Crystal & System & Theory & Remark & Result \\
\hline
gas-phase ion-pair formation e⁻ + Ga(MeCp)Me → GaMe⁺ + MeCp⁻ + e⁻ & - & r2SCAN-D4//ωB97X-D3(BJ) & not checked against measurements & 0 K thermochemical limit for the reaction 7.49 eV \\
Ga-doped rutile TiO2 with 2 Ga replacing Ti and 2 interstitial H per 8 formula units & lowest-energy configuration found, relaxed to zero stress, space group P1, parent rutile axes with a ≤ b & LDA & the same calculation in PBEsol on the r2SCAN+rVV10 structure missed its lab check & high-frequency dielectric constant along a 5.96; ion-clamped dielectric constant along b 6.02; electronic (ion-clamped) permittivity along c 7.02 \\